First-principles data

When a gain peak (mostly the symmetric C-H stretch of CH3 bonded to Si) in the infrared difference spectrum (after less before, reacting groups only, field normal to the surface, 20 cm-1 line width) of the step SiH3CH3(g) → SiH2CH3* + H* (at two bonded surface atoms (bare Si and bare Si)) on otherwise H-covered Si(110) (1.3 nm² cell) is calculated with r2SCAN+rVV10 (remark: not checked against measurements; this method's intensities are noisy on Si and Ge, and weak ones by twofold or more; the product may have lower forms), the increase in IIR per cell, reported as one line of the same peak amplitude is 2.5 km/mol.